First-principles data

[binary-encounter-Bethe (BEB) theory on Hartree-Fock orbitals with an ωB97M-V threshold] gaseous B(NH2), name: amidoboron (remark: not checked against measurements): electron-impact TICS at 10 eV = 0.168 Å², electron-impact TICS at 12 eV = 0.558 Å², electron-impact TICS at 15 eV = 1.19 Å², electron-impact TICS at 20 eV = 2.08 Å², electron-impact TICS at 30 eV = 3.43 Å², electron-impact TICS at 50 eV = 4.45 Å²
[B3LYP-D4/C-PCM] first transition state in the aqueous cleavage of the Si-N bond of Si(NHSiH3)3-NH2 (a cluster model of silicon nitride) by water (helped by NH4⁺), 3 further explicit waters, etchant at 1 mol/L, associative path; at this point: Si-O forms and H transfer (remark: the vibrations don't confirm a saddle): Si–N distance to the leaving group = 1.872 Å, Si···O distance for the bond being formed = 2.515 Å, forming bond–leaving group bond angle = 174 °
[transition-state theory on rev-vdW-DF2//r2SCAN+rVV10] bare ruthenium(0001), reaction MoOF4 → MoOF3* + F*, A = 1.01 nm², P = 10 Pa (remark: this method missed its lab check on sticking probabilities; a higher saddle may lie on the way; the adsorbed molecule has a nearly broken bond): activation energy of the reaction from the adsorbed state, from the local Arrhenius slope at 250 °C = 0.15 eV, base-10 logarithm of the unimolecular rate constant from the adsorbed state in s⁻¹ at 250 °C = 11.3, log10 of the forward rate per site in s⁻¹ at 250 °C, ignoring the reverse reaction = 4.2
[r2SCAN+rVV10] α-cristobalite SiO2(101) surface with 4.9 single silanol groups per nm², loss peak (mostly the O-H stretch of weakly hydrogen-bonded OH bonded to Si) in the infrared difference spectrum (after less before, reacting groups only, field normal to the surface, 20 cm-1 line width) of the step O-H* + HfCp(NMe2)3 → O-Hf(C5H5)(NMe2)2* + HNMe2, 1.6 nm² supercell (remark: not checked against measurements; the product may have lower forms): equivalent single-line IR intensity of the bleach (peak-height basis, per cell) = 36 km/mol
[r2SCAN + spin-orbit coupling + Boltzmann transport with a constant mean free path] platinum(II,IV) oxide (Pt3O4) (Pm-3n), r2SCAN-relaxed structure (remark: the same calculation in r2SCAN missed its lab check): nH(295 K) from the magnitude of the mean Hall coefficient = 6.16 ×10²² cm⁻³, μ_Hall/ℓ (T = 295 K, MFP ℓ in nm) = 0.566 cm2/V·s
[HSE06 on r2SCAN+rVV10 geometries] sphalerite-structure AlN:(Mg,Si) with 16.7 at.% Mg and 16.7 at.% Si relative to all cations, fully relaxed Al32Mg8Si8N48 supercell, one special quasi-random structure (remark: not checked against measurements): valence-band-edge shift from the wurtzite phase, referenced to the anions = -0.39 eV, ΔEc relative to wurtzite (anion-aligned) = -0.83 eV
[rev-vdW-DF2] surface-bound SiCl3CH3 on silicon-terminated NiSi2(111) (remark: this method missed its lab check on binding energies): Gibbs free energy change on adsorption (harmonic) at 200 °C and 10 Pa = 0.80 eV, Gibbs free energy change on adsorption (harmonic) at 300 °C and 10 Pa = 1.03 eV, Gibbs free energy change on adsorption (harmonic) at 400 °C and 10 Pa = 1.27 eV
[harmonic transition-state theory on r2SCAN+rVV10//rev-vdW-DF2] the reaction Al(EtCp)(CH3)* → Al(EtCp)* + CH3* on Al/Co-terminated CoAl(110) (remark: the same calculation in rev-vdW-DF2 missed its lab check on barriers; a much lower path may exist; the slab's lower magnetic state isn't used): decadic logarithm of the forward rate coefficient in s⁻¹ at 200 °C = -4.5, decadic logarithm of the forward rate coefficient in s⁻¹ at 300 °C = -1.7, decadic logarithm of the forward rate coefficient in s⁻¹ at 400 °C = 0.2, 300 °C reverse rate constant per site at unit coverages, log10(k/s⁻¹) = -0.2
[PBE0-D3(BJ)//ωB97X-D3(BJ)] the gas-phase dissociative ionization e⁻ + ZnMe2(PMe3) → ZnMe(PMe3) + CH3⁺ + 2 e⁻ (remark: not checked against measurements): thermodynamic energy threshold E_thr at 0 K = 13.01 eV
[HSE06 ΔSCF on r2SCAN geometries] low-density non-crystalline InGaZnO4 (mass density 4.75 g/cm³), In atom (with a share of the trapped electrons; neighbours O at 2.10, 2.14 and 2.21 Å; nearest metal Zn at 2.63 Å; 4.96 Å from the defect) at interstitial H (charge -1; as a hydroxyl; nearest metals Zn at 2.4 Å, In at 2.7 Å, Ga at 3.0 Å, Zn at 3.4 Å and Zn at 4.0 Å) (remark: not checked against measurements; a learned potential made the glass; metals trap two of the electrons, and in HSE06 such forms are almost never as stable as charge +1; includes a lasting rearrangement of the glass; without the cell's charged background, about 0.2 eV higher per unit of positive charge): In 3d binding energy relative to the average for indium in the defect-free film = -0.63 eV
[ωB97M-V//ωB97X-D3(BJ)] gaseous Rh(PF3), name: (trifluorophosphine)rhodium: contribution of rhodium 4d atomic orbitals to the molecular orbital holding the excess electron in the relaxed anion = 99 %, RMS radius of the excess-electron orbital in the relaxed anion = 1.1 Å
[HISS] substitutional N on an O site with added H near the amorphous Al2O3/amorphous InGaZn4O7 interface, a-InGaZn4O7 side of interface 1, d = 6.4 Å (remark: one site in one model; shallow levels aren't counted; includes a wider rearrangement of the stack; its depth differs with its charge): lowest-formation-energy charge state with the Fermi level at the valence band edge of amorphous InGaZn4O7 = 4 e, stable charge state at the CBM of amorphous InGaZn4O7 = 0.00 e
[r2SCAN] HZO (HfZrO4) (Pc), Zr vacancy (V_Zr), spin state with total moment 0 μB for defect charge 0 and 1 μB for defect charge -1 (remark: the same atoms are lower as another defect): generalised configuration coordinate offset ΔQ between the 0 and -1 charge states = 6.53 amu^½ Å, ΔR_max between charge states 0 and -1 = 1.09 Å
[transition-state theory on optB88-vdW//r2SCAN+rVV10] amorphous Si3N4 with 4.3×10¹⁴ cm⁻² NH2 and 4.3×10¹⁴ cm⁻² NH, reaction N-H* + MoCp2H2 → N-MoH2(C5H5)* + CpH (MoCp2H2 = bis(cyclopentadienyl)dihydridomolybdenum) at a full inhibitor layer of acetylacetone (enol) (bound by Hacac + NH2* → C5H7O2* + NH3; 3.4 per nm²), less one molecule per cell,, A = 1.16 nm², P = 10 Pa (remark: not checked against measurements; a spectator ligand has slipped on or left its metal; its edge-sharing tetrahedra may be unusually reactive; one patch of a glass that a learned potential made; the slab has a lower form; with estimated vibrations): activation energy of the reaction from the adsorbed state, from the local Arrhenius slope at 250 °C = 3.02 eV, base-10 logarithm of the unimolecular rate constant from the adsorbed state in s⁻¹ at 250 °C = -17.6, base-10 logarithm of the reverse rate coefficient in s⁻¹ at 250 °C = 11.9, log10 of the reactive uptake coefficient at 250 °C = -26.8
[HSE06//r2SCAN+rVV10] initially clean Si(100)-p(2×2) with buckled dimers after adsorption of 8.5 Br atoms per nm², surface unit cell of 1.18 nm² (remark: a rebuilt layer, which a real surface needn't reach; r2SCAN+rVV10 missed its lab check on level shifts): valence band maximum of the slab's upper half relative to vacuum = -6.33 eV, LUMO energy of the top half of the slab with respect to the vacuum level = -4.84 eV
[r2SCAN] amorphous In-Ga-Zn oxide (In:Ga:Zn = 1:4:1), Ga atom (bonded to 5 O; 3.04 Å from the defect) at an O vacancy holding two H (charge 0; as two H on metals; the missing O was bonded to 1 In and 2 Ga; nearest metals Ga at 2.1 Å, Ga at 2.4 Å, In at 2.5 Å, Ga at 2.9 Å and Ga at 3.3 Å) (remark: such values missed their lab check; a learned potential made the glass): gallium-71 quadrupolar coupling C_Q = -21.0 MHz, asymmetry parameter of the nuclear quadrupole interaction = 0.09